Simulation summary

HSE predicts that cubic Co₄FeW (No. 216) has a density of states within about 0.4 eV of the Fermi level of 0.425 states/eV per atom, a spin polarisation near the Fermi level of -13.54 % and a largest spin moment on one atom of 3.268 μB.
HSE gives MoWAg2CuAl3 (Pm) (2 + 2 superlattice) a volume of 15.2 Å³/atom.